{"compound": "bcc Mo Σ5 (001) twist grain boundary containing Zr", "system": "solute at the Mo site with the most free volume, 1 atom per 0.99 nm²", "method": "r2SCAN", "remark": "this method missed its lab check", "solute segregation energy, referenced to a substitutional site in bulk Mo (negative values favour segregation) [eV]": -0.63}